DFT results

| compound | functional | remark | result |
|---|---|---|---|
| oxygen vacancy in amorphous Ga–Sn–Zn–O (Ga:Sn:Zn = 1:2:4) | HSE06 (relaxed in HSE06) | a learned potential made the glass; probably too shallow; leaves out levels buried in the valence band; some of its traps are shallow in r2SCAN, and may ionise in a larger cell | site-to-site spread (SD) of the occupied defect Kohn-Sham eigenvalue, charge state 0 0.31 eV |
| V_O containing one H in amorphous In_4Sn_1Zn_1O_x | HSE06 (relaxed in HSE06) | a learned potential made the glass; not checked against measurements; leaves out levels buried in the valence band; some of its traps are shallow in r2SCAN, and may ionise in a larger cell | site-to-site spread (SD) of the occupied defect Kohn-Sham eigenvalue, charge state -1 0.46 eV |
| O vacancy filled by one H in amorphous SnO2 | r2SCAN | a learned potential made the glass; not checked against measurements; leaves out levels buried in the valence band; some of its traps are shallow in r2SCAN, and may ionise in a larger cell | site-to-site spread (SD) of the occupied defect Kohn-Sham eigenvalue, charge state -1 0.36 eV |
| oxygen vacancy in amorphous Al–Sn–Zn–O (Al:Sn:Zn = 1:2:4) | r2SCAN | a learned potential made the glass; probably too shallow; leaves out levels buried in the valence band | site-to-site spread (SD) of the occupied defect Kohn-Sham eigenvalue, charge state 0 0.23 eV |
| O-site vacancy in 5:1 In:Nb amorphous oxide (cation atomic ratio) | r2SCAN | a learned potential made the glass; probably too shallow; leaves out levels buried in the valence band; some of its traps are shallow in r2SCAN, and may ionise in a larger cell | site-to-site spread (SD) of the occupied defect Kohn-Sham eigenvalue, charge state 0 0.29 eV |